According to RPBE, a (11-20) slab of In5NP2As2 in R3m, No. 160 (8.3 Å film) has an ionization energy of 4.94 eV.

According to vdW-DF-C09, a (110) slab of zinc-blende CdTe (9.3 Å film) has an ionization energy of 5.26 eV. Experiment gives the (110) surface of CdTe (F-43m) an ionisation energy of 5.78 eV ((110) face, photothreshold).

At the HSE06@PBE level, a sheet of BiSb3Se4Te2 in Pm (1 layer) shows an ionization energy of 5.77 eV.

According to AM05, a (0001) slab of Lu2S3 in R-3c, No. 167 (6.0 Å film) has an ionization energy of 4.40 eV.